First-principles data

The reaction SiH2Cl2(g) → SiHCl2* + H* (dissociative adsorption) at the two atoms of one dimer (bare Si and bare Si) on clean Si(001)-(2×1) under −3.0% biaxial strain (2.22 nm² simulation cell) was studied in rev-vdW-DF2//r2SCAN+rVV10 (remark: not checked against measurements), where its adsorption energy before reaction (negative if bound) equals -0.46 eV and its reaction energy (from the separated reactants to the product) equals -2.13 eV.